DFT results

Cu_2 cluster on the clean InP(110) surface, most favorable adsorption geometry found, cluster unreacted with the surface / HSE06+D3(BJ)//r2SCAN+rVV10 (remark: the same calculation in r2SCAN+rVV10 missed its lab check; an atom lies within the surface; includes the cost of raising sunken adatoms to the surface; rests on an intact structure that is metastable against reacting with the surface) / binding energy per atom against isolated adatoms (positive if bound) 0.51 eV / energy to detach one atom as an isolated adatom 1.02 eV
Ru_2 on Si(100)-(2×1) fully terminated by Cl at one Cl per dimer atom, lowest-energy configuration found, surface reaction allowed / rev-vdW-DF2 (remark: the same calculation in r2SCAN+rVV10 missed its lab check; an atom lies within the surface; may include a change of the surface itself; includes the cost of raising sunken adatoms to the surface; it reacts with the surface, and a lower structure may well be missing) / binding energy per atom against isolated adatoms (positive if bound) 0.68 eV
6-atom Pd cluster on single-layer hexagonal BN, most favorable adsorption geometry found, cluster unreacted with the surface / DFT-PBEsol (remark: the same calculation in r2SCAN+rVV10 missed its lab check; the program warned about an electronic state) / binding energy per atom against isolated adatoms (positive if bound) 1.18 eV / energy to detach one atom as an isolated adatom 1.65 eV / energy per atom relative to the bulk metal 1.91 eV / binding energy per atom against free atoms (positive if bound) 2.54 eV / energy to split into adsorbed clusters of 4 and 2 atoms 2.52 eV / energy to split into adsorbed clusters of 3 and 3 atoms 3.50 eV
Al cluster with 6 atoms on θ-TaN(0001), the next N sites being fully occupied by NH, most favorable adsorption geometry found, cluster unreacted with the surface / DFT-PBEsol (remark: the same calculation in r2SCAN+rVV10 missed its lab check; an idealized termination) / binding energy per atom against isolated adatoms (positive if bound) -0.51 eV / energy to detach one atom as an isolated adatom -0.74 eV / energy per atom relative to the bulk metal 0.54 eV / binding energy per atom against free atoms (positive if bound) 3.27 eV / energy to split into adsorbed clusters of 3 and 3 atoms -0.25 eV